Simulation summary

Compound	Case	Method	Remark	Stretched Si-Br bond length in the TS geometry (bond breaking) [Å]	Absolute value of the transition-state imaginary frequency, frozen slab [cm-1]	net adsorbate charge at the transition state from Bader analysis [e]	Zero-point energy contribution to the forward activation barrier [eV]
decomposition of SiBr₂* to SiBr* + Br* over silicon-terminated C54 TiSi₂(111) with additional preadsorbed silicon (17.6 atoms/nm²)	1.36 nm² cell	rev-vdW-DF2	the layer has a lower arrangement that the search missed; the barrier may be far too high, as the path may not begin at the reactant's lowest pose; the surface itself rearranges; the layer rearranges into a lower form than its reference; the search may have missed a lower arrangement of the layer	2.65	38	-0.43	-0.02
SiBrCl₃* → SiCl₃* + Br* on the Si-terminated tetragonal WSi₂(112) surface	-	rev-vdW-DF2	-	2.30	72	-0.30	-0.02